MgNiRh₄Al₂ (space group P4/mmm) was studied in DFT (r2SCAN), where its mean Mg Bader volume equals 4.7 Å³, its mean Ni Bader volume equals 10.4 Å³, its mean Rh Bader volume equals 20.0 Å³ and its mean Al Bader volume equals 5.7 Å³.
Within DFT (r2SCAN), La₃ScAs₅ (space group P6₃/mcm) is found to have a mean La Bader volume of 21.6 Å³, a mean Sc Bader volume of 10.7 Å³ and a mean As Bader volume of 28.2 Å³.
Within DFT (r2SCAN), ZrCd (space group P4/nmm) is found to have a mean Zr Bader volume of 20.8 Å³ and a mean Cd Bader volume of 22.9 Å³.
Within r2SCAN+rVV10, Sr₂CaP₂ (space group Ibam) is found to have a mean Sr Bader volume of 21.9 Å³, a mean Ca Bader volume of 15.1 Å³ and a mean P Bader volume of 45.1 Å³.